Calculated properties

- W2TiMoTe8 (P3m1), -1.6% uniaxial strain along [1-100]: mBEEF density of states within about 0.4 eV of the Fermi energy 0.266 states/eV per atom
- Fe3 In4 (C2/m, monoclinic): SCAN+rVV10 density of states within about 0.4 eV of the Fermi energy 0.572 states/eV per atom, largest local spin magnetic moment μ$_{spin}$ 2.556 μB
- C5 Nb2 Si2 Zr1 (P3m1, trigonal), P3m1 ordered phase, 20% dissimilar pairs: revTPSS density of states within about 0.4 eV of the Fermi energy 0.292 states/eV per atom
- Ge3 Nb2 Si1 Ta4 Zr2 (I4mm, tetragonal), uniaxial strain ∥ [001]: +1.6%: r2SCAN-L density of states within about 0.4 eV of the Fermi energy 0.426 states/eV per atom
- Cu4 La3 Pd4 (Immm, orthorhombic), uniaxial strain ∥ [100]: +1.5%: PBEsol density of states within about 0.4 eV of the Fermi energy 0.453 states/eV per atom, strain energy 1.145 meV per atom, uniaxial normal stress (compression negative) 1.360 GPa
- Bi3 O9 Ru2 Sc1 (C2/m, monoclinic): PBEsol density of states within about 0.4 eV of the Fermi energy 0.441 states/eV per atom, spin polarization P close to the Fermi level -29.81 %, largest local spin magnetic moment μ$_{spin}$ 0.623 μB
- HfZrV2Se8 (P2/m), at 1 GPa: OFR2 density of states within about 0.4 eV of the Fermi energy 0.428 states/eV per atom, spin polarization P close to the Fermi level 66.43 %, largest local spin magnetic moment μ$_{spin}$ 1.342 μB
- S1 Se7 Ta1 W3 (P3m1, trigonal), uniaxial strain ∥ [11$\bar{2}$0]: -0.5%: r2SCAN+rVV10 density of states within about 0.4 eV of the Fermi energy 0.199 states/eV per atom